DFT results

LuVO4 (P2/c) | PBEsol+U (remark: doubtful: it includes the strain energy of another functional's geometry) | energy relative to the I41/amd phase 22.28 meV per atom
LaVO4 (I41/a), started as I41/a | LDA | energy relative to the I41/amd phase 7.98 meV per atom
ScVO4 (P2/c) | LDA+U (remark: doubtful: it includes the strain energy of another functional's geometry) | energy relative to the I41/amd phase -29.63 meV per atom
AuCu (Pm-3m) | LDA (remark: doubtful: it includes the strain energy of another functional's geometry) | energy relative to the I41/amd phase -20.42 meV per atom
scheelite-type YVO4 (I41/a) | LDA | energy relative to the I41/amd phase 10.97 meV per atom